DFT results

additional O atom adsorbed on the Si-terminated (10-12) surface of TaSi2 carrying 11.8 preadsorbed O per nm², supercell area of 1.53 nm²; rev-vdW-DF2 (remark: the surface itself rearranges; the layer rearranges into a lower form than its reference; the layer has a lower arrangement that the search missed); d(O_ads–Si_surf), shortest 1.68 angstrom
atomic O adsorbed on Ru/Si-terminated CsCl-type RuSi(110) precovered with 12.3 O per nm², supercell area of 0.97 nm²; rev-vdW-DF2 (remark: the surface itself rearranges; the layer rearranges into a higher form than its reference, and a lower one may exist; the layer has a lower arrangement that the search missed; the search may have missed a lower arrangement of the layer; may include a further rebuilding of the surface); d(O_ads–Si_surf), shortest 1.68 angstrom; d(O_ads–Ru_surf), shortest 2.00 angstrom